Task: estimate the r²SCAN+rVV10 result for Mo15Sn2Se19 in R-3c (-3% biaxial strain in the (0001) plane).
Answer: energy relative to the unstrained cell 8.228 meV/atom and mean in-plane stress, positive in tension -2.071 GPa

Q: What does HSEsol give for KMg4As3 in R-3m (on the lattice of KMg4Sb3)?
A: The calculated smallest direct gap is 0.813 eV.

Task: estimate the PET-OMat-S (machine-learned potential) result for trigonal PtCo2Pd in #156 (remark: without LO-TO splitting).
Answer: top optical phonon 279 cm⁻¹

Task: estimate the DFT-r2SCAN result for monoclinic TaCu in #11.
Answer: bulk modulus 187 GPa